DFT results

- normal spinel Mg2O4Sn: DFT-PBEsol G_VRH 66.69 GPa, aggregate Young's modulus Y (VRH) 174.5 GPa, C11 202.6 GPa, C12 126.5 GPa, C44 97.05 GPa
- rutile VO2 (P42/mnm), (100) surface, 9.1 Å film: DFT-PBEsol average distance from each atom to its closest neighbor 1.830 angstrom, z_max − z_min of the slab's atomic positions 8.769 angstrom, closest atom–atom distance 1.748 angstrom
- CoPd (P-6m2), (11-20) surface plane, 9.3 Å film: DFT-PBE N(E) within ~0.2 eV of E_F 1.223 states/eV per atom, degree of spin polarisation around E_F -75.60 %, largest atomic spin magnetic moment 2.045 μ_B
- BiSb5Te9 (Cm), two-dimensional structure, 1 layer: PET-OMat-S+D3(BJ) (machine-learned potential) energy of cleavage 0.39 J/m2
- NbSe8W3 (Pmm2), Vac_Se[0] defect (site 2 of 4), 24-atom cell: PBE+D3(BJ) average outward movement of the atoms coordinating the defect site -0.111 angstrom, largest displacement magnitude among host-lattice atoms 0.147 angstrom
- wurtzite MgSe (P63mc), (11-20) surface plane, 10.5 Å film: PW91 surface energy γ 0.46 J/m2
- high-temperature tetragonal NbO5P: DFT-PBE calculated largest energy gap near the Fermi level 3.334 eV, calculated occupied-unoccupied gap 3.334 eV
- B20 NiSi: DFT-PBEsol N(E) within ~0.4 eV of E_F 0.350 states/eV per atom
- Li4TiO4 (Cmcm), Pb substituting for Ti, 1 in 4: DFT-PBEsol a-axis lattice constant 8.004 angstrom, cell parameter along the b axis 7.364 angstrom, unit-cell parameter c 6.201 angstrom, ⟨d⟩ from the doped site to its 4 NNs 2.064 angstrom, ΔV_atom/V_atom 2.795 %
- wurtzite CdS (P63mc), Au substituting for Cd, 1 in 18: BLYP calculated largest energy gap near the Fermi level 0.947 eV, calculated occupied-unoccupied gap 0.000 eV; vs observed: undoped CdS (P63mc): band gap = 2.4 eV (bulk)
- NbVC (P3m1), (11-20) surface, 7.5 Å film: PET-OMat-S (machine-learned potential) surface energy γ 2.91 J/m2
- SiO2 (P21), (100) surface, 13.1 Å film: revTPSS EA 4.54 eV; vs observed: SiO2 (phase not stated): electron affinity = 0.9 eV
- Ga2GeTe4 (R3m), two-dimensional structure, 1 layer: rVV10 N(E) within ~0.2 eV of E_F 0.275 states/eV per atom
- W3Mo (Immm), (010) surface, 8.9 Å film: DFT-PBE N(E) within ~0.2 eV of E_F 0.754 states/eV per atom
- ZnAs (Pbca), (001) surface, 11.5 Å film: DFT-PBE surface energy γ 0.38 J/m2
- perovskite BaS3Zr, (100) surface plane, 10.8 Å film: AM05 (remark: doubtful: it includes the strain energy of another functional's geometry) surface energy γ 0.55 J/m2
- GeMoSi3W (Pm): optB88-vdW calculated VBM–CBM gap 0.00 eV
- C2Si (P-3m1), (11-20) surface plane, 5.8 Å film: DFT-PBEsol average distance from each atom to its closest neighbor 1.572 angstrom, z_max − z_min of the slab's atomic positions 4.437 angstrom, closest atom–atom distance 1.426 angstrom
- AgAu2Pt3 (Amm2), (010) surface plane, 5.5 Å film: DFT-PBEsol vacuum work function 5.34 eV
- elpasolite AlF6K2Na, Vac_F[0] defect, 40-atom cell: DFT-r2SCAN M_tot per cell 1 μ_B, largest atomic spin magnetic moment 0.090 μ_B
- WMo2Si6 (C222), (001) surface, 19.7 Å film: DFT-r2SCAN vacuum work function 4.06 eV
- alpha-HgNa, (001) surface plane, 5.3 Å film: DFT-PBEsol (remark: doubtful: it includes the strain energy of another functional's geometry) surface energy γ 0.29 J/m2
- MoNbSe4 (Pmmn): DFT-r2SCAN (remark: doubtful: it includes the strain energy of another functional's geometry) formation enthalpy -0.83 eV/atom
- tetragonal Fe2B (I4/mcm), (101) surface, 6.4 Å film: DFT-PBEsol surface energy γ 3.13 J/m2